gas-phase reaction SnCl2(AsH3) → SnCl2 + AsH3
functional: r²SCAN-D4//PBE0-D3(BJ)
remark: not checked against measurements
ΔH_diss(298 K) of the bond: 35.8 kJ mol⁻¹

isolated system of one neutral nitrogen atom and one neutral scandium atom, lowest-energy electronic state found
functional: scalar-relativistic r²SCAN
remark: the basis may hold a barely bound electron too tightly
ε_HOMO(R = 0.5 Å): -0.98 eV

the reaction SiClF3* → SiF3* + Cl* on Mo/Si-terminated tetragonal MoSi2(110)
functional: rev-vdW-DF2
remark: not checked against measurements
reaction energy E_rxn, non-interacting separate adsorbates: -1.23 eV

low-cristobalite SiO₂ (101) facet terminated by single silanols at 4.9/nm², O atom (in a molecule with no bond to the surface; bonded to C; accepting 2 H bonds from O) of intact adsorbed HCOOH, surface coverage 0.61 nm⁻²
functional: r²SCAN ΔSCF on r²SCAN+rVV10 geometries
remark: its lab check passed, but had no case like this
O 1s BE (vs. E_vac of the adsorbate-free surface, one-point calibration to experiment): 538.73 eV
O 1s core-level shift with respect to the substrate line: 0.76 eV
O 1s BE shift from the substrate line (initial-state part only): 0.44 eV
core-hole screening contribution to the O 1s BE shift relative to the substrate signal: 0.32 eV

gas-phase reaction In(NEt2)3 → In(NHEt)(NEt2)2 + C2H4
functional: CCSD(T)//PBE0-D3(BJ)
remark: not checked against measurements
one-step enthalpic barrier at 298 K: 252.3 kJ mol⁻¹

w-AlN with 6.25% Hf and 2.08% compensating vacancies on the cation sublattice, (0001) film, εxx = εyy = -3%, single SQS cell (Al₄₄Hf₃N₄₈), single ferroelectric domain
functional: r²SCAN+rVV10
clamped-ion piezoelectric coefficient e33: -0.60 C/m²
internal-strain contribution to the piezoelectric constant e33: 1.70 C/m²
clamped-ion elastic stiffness constant c33: 516 GPa

amorphous Si₃N₄ with 4.3×10¹⁴ cm⁻² NH₂ and 4.3×10¹⁴ cm⁻² NH, reaction [C6H5S]* + Mo(CO)6 → [C6H5S]Mo(CO)5* + CO at a full inhibitor layer of benzenethiol (bound by PhSH + NH2* → C6H5S* + NH3; 3.4 per nm²), less one molecule per cell,, 1.16 nm² of surface per supercell
functional: ωB97M-V//r²SCAN+rVV10
remark: not checked against measurements; its edge-sharing tetrahedra may be unusually reactive; one patch of a glass that a learned potential made; the slab has a lower form
reaction energy before product desorption, relative to the separated reactants: 1.17 eV
ΔE_rxn (separated reactants → separated products): 1.17 eV

a-InGaZnO₄ (low density, 4.75 g/cc), Ga atom (neighbours O at 1.84, 1.86, 1.91 and 1.94 Å; nearest metal Ga at 2.81 Å; 3.99 Å from the defect) at an O vacancy (charge +1; the missing O was bonded to 1 Ga and 2 Zn; nearest metals Ga at 1.8 Å, Zn at 2.6 Å, Zn at 2.8 Å, In at 3.0 Å and Ga at 3.7 Å)
functional: LAK on r²SCAN geometries
remark: not checked against measurements; a learned potential made the glass; the isotropic part lacks core polarization; this form is never the stable one in HSE06
isotropic hyperfine coupling a_iso of gallium-69: 28.3 MHz
smallest-magnitude ⁶⁹Ga A-tensor principal value: 26.8 MHz
principal ⁶⁹Ga HFCC (middle in magnitude): 28.3 MHz
largest-magnitude principal value of the ⁶⁹Ga hyperfine tensor: 29.8 MHz

substrate-free ultrathin film of anatase-type TiO₂ (parent space group I41/amd, (001) orientation, 6 cation layers), biaxial strain ε = -2%, bare surfaces
functional: r²SCAN+rVV10
remark: this method missed its lab check
cation layer 1–2 spacing change vs. bulk (layer 1 at surface, avg. of both sides): -2.7 %
cation layer 2–3 spacing change vs. bulk (layer 1 at surface, avg. of both sides): 0.3 %
cation layer 3–4 spacing change vs. bulk (layer 1 at surface, avg. of both sides): -0.1 %

W [Im3̄m, cubic], bound vacancy–iodine pair, I neighboring 14 W, incl. vacancy formation, μ_I from HI with H₂ as product
functional: RPBE on rescaled r²SCAN geometries
remark: not checked against measurements
dissolution energy neglecting zero-point vibrations: 5.23 eV
heat of solution with the ZPE correction calculated in r2SCAN: 5.25 eV

perovskite phase of BiAlO₃, R3c, fully optimized at zero pressure, pseudocubic axes ordered a ≤ b ≤ c, single-domain fixed-cell response at 0 K
functional: LDA
remark: not checked against measurements; the cell is polar, so this may be a frozen ferroelectric's response
εa(0): 54.3
static dielectric tensor component εbb: 54.7
static dielectric constant along c: 54.7

clean ruthenium (0001) surface, ordered monolayer of the phosphonic acid C2H7O3P (R-PO(OH)2 → RPO3H* + ½ H2, R = ethyl), 4.54 molecules per square nanometre, with 2 in the computational cell
functional: optB88-vdW on rev-vdW-DF2 geometries
remark: not checked against measurements; noisy by about 0.05 eV
work function of the bare surface: 5.32 eV